Simulation summary

## AlS9SbY4 [Aea2]
r²SCAN results
energy above the convex hull: 0.0 meV per atom
E_coh: 5.16 eV atom⁻¹
density: 3.98 g/cm3
ΔE_f with SOC: -1.873 eV atom⁻¹

## AgScZn [P63/mmc]
r²SCAN results
Re(ε) at 633 nm: -6.3
imaginary part of the dielectric constant at a wavelength of 633 nm: 13

## At2Ca7H12 [P-6]
r²SCAN results
atomic volume: 15.1 Å³/atom

## IrPd3Zr4 [Pm]
r²SCAN results
calculated E_gap with SO coupling: 0.00 eV

## Br4CCe4Cl [C2/m]
HSE06 results
magnitude of the largest Ce magnetic moment within atomic spheres: 1.01 μB

## In2NiTb [Cmcm]
r²SCAN results
atomic volume: 20.6 Å³/atom

## AgIn2Mg3 [P4/mmm]
r²SCAN results
ħω_p: 8.05 eV
rms band velocity at the Fermi level: 12.2 ×10⁵ m/s
λ × ρ_0: 9.90 ×10⁻¹⁶ Ω m²
plasma frequency along the direction where it is lowest: 7.76 eV
ω_p,max: 8.19 eV
ρλ product along the best axis: 9.82 ×10⁻¹⁶ Ω m²

## ZnNiRhO4 [Imma]
r2SCAN+U results
remark: metallic, and in good metals electrons carry most of the heat
bulk-to-shear modulus ratio: 2.98
longitudinal acoustic velocity: 6.37 km s⁻¹
transverse speed of sound: 3.07 km s⁻¹
average elastic wave velocity v_m: 3.45 km s⁻¹
θ_D: 467 K
theoretical minimum κ_L: 1.4 W/(m K)

## HfZrMoRh [P4mm]
r²SCAN results
remark: metallic, and in good metals electrons carry most of the heat
electronic part of the thermal conductivity at room temperature derived from the electrical resistivity via the W–F law: 28 W/(m K)
bulk-to-shear modulus ratio: 3.25
longitudinal acoustic velocity: 4.75 km s⁻¹
transverse speed of sound: 2.22 km s⁻¹
average elastic wave velocity v_m: 2.50 km s⁻¹
θ_D: 285 K
theoretical minimum κ_L: 0.75 W/(m K)

## PdSnTe3 [C2/m]
r2SCAN+rVV10 results
⟨q_Bader⟩(Pd): -0.13 e
⟨q_Bader⟩(Sn): 0.75 e
⟨q_Bader⟩(Te): -0.21 e

## Np3O12Rb2Zn [C2/m]
r2SCAN+U results
⟨q_Bader⟩(Rb): 0.93 e
⟨q_Bader⟩(Zn): 1.47 e
⟨q_Bader⟩(Np): 2.94 e
⟨q_Bader⟩(O): -1.01 e

## CoTi3 [Cmcm]
r²SCAN results
g(E_F): 0.86 per eV per atom

## RbAgNpBr6 [P-31c]
r2SCAN+U results
energy above the convex hull: 15 meV per atom
density: 4.30 g/cm3

## BCaPd3Pt [P6/mmm]
r²SCAN results
Pd 4d orbital occupancy per atom: 9.2
DOS-weighted average of E − E_F over occupied Pd 4d states: -3.43 eV
Pt 5d orbital occupancy per atom: 9.3
DOS-weighted average of E − E_F over occupied Pt 5d states: -2.16 eV
B 2p orbital occupancy per atom: 2.4
DOS-weighted average of E − E_F over occupied B 2p states: -4.64 eV

## Al2Sb2Sr [R-3m]
r2SCAN+rVV10 results
abs(C_Q) for Al: 9.65 MHz
highest Al NQR frequency: 2.90 MHz
principal component of the electric field gradient at the antimony site: -10.1 ×10²¹ V/m²
quadrupole asymmetry parameter for antimony: 0.00
abs(C_Q) for Sb: 132 MHz
highest Sb NQR frequency: 39.6 MHz

## DyF7Sn [P21]
r²SCAN results
average electron effective mass: 0.79 m_e

## Ti2AuZn [Pmmm]
r²SCAN results
unscreened Drude plasma frequency ħω_p: 4.30 eV
lowest unscreened intraband plasma energy over electric-field directions: 3.45 eV
lowest-energy plasmon: 13.58 eV
−ε′/ε″ (633 nm): 0.02
solar absorptivity of the opaque material: 41 %
visible light transmittance of a 10 nm film: 27 %

## BaMg2Pd3 [P6/mmm]
r²SCAN results
atomic volume: 20.7 Å³/atom

## Na3Pu2SbSe6 [C2/m]
r2SCAN+rVV10 results
saturation magnetization: 0.37 T

## CsLiSe [P4/nmm]
r2SCAN+rVV10 results
average electron effective mass: 0.72 m_e

## Cu3PtZn6 [P21/m]
r²SCAN results
minimum Cu–Zn interatomic distance: 2.53 angstrom
minimum Zn–Zn interatomic distance: 2.55 angstrom
minimum Pt–Zn interatomic distance: 2.58 angstrom

## B3IrRh3 [R-3]
r²SCAN results
absorption cross section per unit volume of a small sphere in water from 400 to 700 nm: 15 μm²/μm³
absorption cross section per unit volume of a small sphere in water from 700 to 1350 nm: 5.9 μm²/μm³

## MgO12W4 [P-42m]
r2SCAN+U results
unsigned on-site spin magnetic moment (W, w/ SOC): 0.21 μB

## B2MoV [Amm2]
r²SCAN results
principal component of the electric field gradient at the vanadium site: 0.38 ×10²¹ V/m²
quadrupole asymmetry parameter for vanadium: 0.55
abs(C_Q) for V: 0.475 MHz
highest V NQR frequency: 0.098 MHz
principal component of the electric field gradient at the molybdenum site: -2.61 ×10²¹ V/m²
quadrupole asymmetry parameter for molybdenum: 0.84